| Formula | Symmetry | Case | Method | Remark | Result |
|---|---|---|---|---|---|
| the reaction MoO2Cl2* → MoO2Cl* + Cl* on Si-terminated Mo3Si(110) precovered with 17.7 Mo per nm² | - | 1.35 nm² cell | optB88-vdW//rev-vdW-DF2 | the same calculation in rev-vdW-DF2 missed its lab check on clean surfaces' barriers | transition-state energy relative to the gas-phase reactant -7.27 eV |
| amorphous In-Zn oxide (In:Zn = 2:1) | - | H atom (neighbours Zn at 1.80 Å (which has 3 O), In at 1.92 Å (4 O), Zn at 2.15 Å (4 O); nearest O at 2.60 and 2.73 Å) at an O vacancy holding one H (charge -1; as H on metal; the missing O was bonded to 2 In and 2 Zn; nearest metals Zn at 1.8 Å, In at 1.8 Å, Zn at 2.3 Å, In at 2.3 Å and Zn at 3.3 Å) | r2SCAN | such values missed their lab check, which had only other elements; a learned potential made the glass; the structure isn't a minimum in HSE06; it may ionize in a larger cell; metals trap two of the electrons, and in HSE06 such forms are almost never as stable as charge +1 | ²H quadrupole coupling constant C_Q 0.049 MHz; EFG tensor asymmetry 0.44 |
| γ-InSe (R3m) with Br on 2% of the Se sites (3.4×10²⁰ cm⁻³) | - | bulk layered crystal, periodic array of neutral dopants, site beside 3 In (in its layer's upper half, along z), at the undoped r2SCAN+rVV10 lattice, site symmetry 3m, no spin-orbit coupling | TASK on r²SCAN+rVV10 geometries | the same calculation in HSE06 missed its lab check; another form is close in energy, and other methods may prefer it; the sampled k-points may miss some valleys | optical effective mass of electrons m*_opt 0.384 m0; unscreened plasma energy ħω_p 1.10 eV |
| (101) surface of α-cristobalite SiO2 with 4.9 Q³ silanols/nm² | - | band of the Si-O stretch of O bonded to Ru and Si (mixed with the bend of CH bonded to two C and Ru; C-C stretch of CH bonded to two C and Ru; 2 modes per cell) at the reacting site before the step O-Ru(C5H5)* + H2O → O-Ru(OH)* + CpH (earlier: RuCp2 binds at O-H and loses Cp as CpH), 1.6 nm² cell | rev-vdW-DF2 | such values missed their lab check in r2SCAN+rVV10 | mean harmonic wavenumber weighted by IR intensity 981 cm⁻¹ |
| Si-I | - | Te–Al defect pair (Te_Si–Al_Si), net spin 0 μB at charge +1 and 1 μB at charge 0 | DD-r²SCAN | depends on the cell's size; such barriers missed their lab check, and real ones can be far lower | Marcus-theory energy barrier to electron capture, initial charge +1 0.08 eV |
| SiFCH3* → SiCH3* + F* on Co/Si-terminated CoSi2(110) | - | - | harmonic transition-state theory on r²SCAN+rVV10//rev-vdW-DF2 | the same calculation in rev-vdW-DF2 missed its lab check on barriers | 200 °C forward rate constant, log10(k/s⁻¹) 5.5; 300 °C forward rate constant, log10(k/s⁻¹) 6.7; 400 °C forward rate constant, log10(k/s⁻¹) 7.6; log10 of the site-normalized backward rate constant in s⁻¹ at unit coverages, 300 °C 3.2 |
| Ni(iPr-amd)2* → Ni(CH3CH(CH3)NC(CH3)NC(CH3)CH3)(iPr-amd)* + H* on Al/Ni-terminated NiAl(110) precovered with 4.9 C2H5 per 100 Å² | - | 1.64 nm² cell, iPr-amd: N,N'-diisopropylacetamidinate | r²SCAN+rVV10//rev-vdW-DF2 | the same calculation in rev-vdW-DF2 missed its lab check on clean surfaces' barriers; the barrier may be too high, as the path starts above the reactants' lowest state; the clean surface was searched harder than the layer; it binds differently on the clean surface | difference in gas-referenced transition-state energy between the covered and clean surfaces (covered − clean) 1.72 eV |
| GaAlSb2 | P-4m2 | Si on Ga's site, an ordered alloy, in the growth that favours it most, with chemical potentials relative to the elements of 0 eV for Si and -0.41 eV for Ga | r²SCAN+rVV10 with HSE06 band edges | not checked against measurements | formation energy in the +1 charge state with the Fermi level at the valence band maximum 0.12 eV; formation energy in the -1 charge state with the Fermi level at the valence band maximum 2.76 eV; formation energy with the Fermi level at midgap 0.67 eV |
| decomposition of (CH3)2NNH2* into CH3N(CH2)NH2* and H* over Ir(111) with MeCp preadsorbed at 1.9 × 10¹⁴ cm⁻² | - | 1.61 nm² cell | r²SCAN+rVV10//rev-vdW-DF2 | the same calculation in rev-vdW-DF2 missed its lab check on clean surfaces' barriers | forward barrier Ea,fwd, referenced to the adsorbed reactant 0.75 eV |
| Sb-doped anatase TiO2 (I41/amd) with 3.12% of the Ti sites substituted (9.1×10²⁰ cm⁻³) | - | periodic array of neutral dopants, at the undoped r2SCAN lattice, no spin-orbit coupling | LAK on r²SCAN geometries | not checked against measurements | penetration of the Fermi level into the conduction band of the impurity-free host with as many electrons in a uniform positive background 0.308 eV |
| fully strained Si0.5Ge0.5 epilayer on (001)-oriented silicon | - | Ge atom (bonded to 2 Si at 2.40 Å and 2 Ge at 2.43 to 2.44 Å; 3.9 Å from the defect's centre; 4.9 Å into the Si0.5Ge0.5 from the interface) at a Si vacancy (charge 0; 2.1 Å into the Si0.5Ge0.5 from the interface) in a stack | PBEsol ΔSCF on HSE06 geometries | atoms' shifts narrowly missed their lab check; one small model of the interface | Ge 2p XPS peak shift towards higher binding energy from the mean peak position inside defect-free Si0.5Ge0.5 -0.09 eV; ΔE_init(Ge 2p) relative to the mean binding energy inside defect-free Si0.5Ge0.5 -0.04 eV; final-state contribution to the Ge 2p binding-energy shift relative to the mean line inside defect-free Si0.5Ge0.5 -0.05 eV |
| m-HfO2 | - | N–Nb defect pair (N_i–Nb_Hf), charge +1, spin 1/2, about C1 symmetry, nucleus: Hf with 6 O at 2.03 to 2.24 Å and 1 N at 2.21 Å, 2.21 Å from the atom with the most spin | PBEsol on HSE06 geometries | this charge is never the stable one | Voronoi spin population of the atom 0.004 electrons |
| Hf0.5Zr0.5O2 + 12.5 at.% Tb (cation basis), orthorhombic Pbca, antipolar, with 3.12% of O sites empty to balance the dopant charge | - | stress-free, one quasi-random Hf14Zr14Tb4O62 cell | r²SCAN+rVV10 | - | effective coordination number around Tb 6.7; average length of bonds to Tb 2.305 angstrom; effective coordination number around Hf 6.6; average length of bonds to Hf 2.125 angstrom; effective coordination number around Zr 6.6; average length of bonds to Zr 2.143 angstrom |
| amorphous In-Ga-O with In:Ga = 1:2 | - | O atom (bonded to 1 In and 2 Ga at 1.84 to 2.12 Å) (the lower in coupling of 2 such), defect-free, quenched sample 4 | r²SCAN with semicore states | such values missed their lab check; a learned potential made the glass | C_Q (e²qQ/h) of ¹⁷O 4.77 MHz |
| N on O's site with added H near the interface of amorphous HfO2 on amorphous In3GaZn2O8 | - | 0.5 Å into the amorphous In3GaZn2O8 from interface 1 | HSE06 | one site in one model; a metastable level; the glass itself may hold the carrier; the passivant doesn't stay bonded at the defect; this method missed its lab check | +1/0 trap level above the valence band edge of amorphous In3GaZn2O8 0.40 eV |
| bare Al(111) | - | ordered monolayer of the alcohol C10H5F17O (R-OH → RO* + ½ H2, R = 1H,1H,2H,2H-perfluorodecyl), 2.42 molecules per nm², 1 per cell | BEEF-vdW on rev-vdW-DF2 geometries | this kind of calculation missed its lab check; such changes were mostly too negative; a thicker slab binds a little more weakly | change in work function after coating (Δφ) -0.45 eV |